DFT results

Formula & Symmetry & Theory & Number of electrons in occupied 3d states per Sc atom & Occupied Sc 3d band center relative to the Fermi level [eV] & Number of electrons in occupied 5s states per Sn atom & Occupied Sn 5s band center relative to the Fermi level [eV] & Number of electrons in occupied 5p states per Sn atom & Occupied Sn 5p band center relative to the Fermi level [eV] \\
\hline
Sc5Sn2Ge2 (scandium tin germanide) & Cmce, orthorhombic & r2SCAN meta-GGA & 1.8 & -1.64 & 1.5 & -7.37 & 3.3 & -1.97 \\